At the SevenNet-l3i5 (machine-learned potential) level, ordered Mg$_{0.5}$Zn$_{0.5}$S (#115) ((001) in-plane biaxial strain of +1.5%) shows a strain energy of 1.966 meV/atom and an average in-plane stress (σ$_{xx}$ + σ$_{yy}$)/2 (tensile > 0) of 0.961 GPa.

At the vdW-DF2 level, C$_{6}$H$_{2}$B$_{2}$Cl$_{2}$O$_{4}$ (#2) (remark: doubtful) shows a hole eff. mass (directional harmonic avg.) of 2.234 m_e.

According to MS-PBEl, La$_{5}$YAs$_{6}$ (#12) has a computed bandgap energy of 0.0 eV.

According to HISS, Sr6LiMgIn4 (C2/m) (-1.5% uniaxial strain along [100], other dimensions held) has a density of states N(E) averaged over approximately E$_{F}$ ± 0.4 eV of 0.587 states/eV per atom.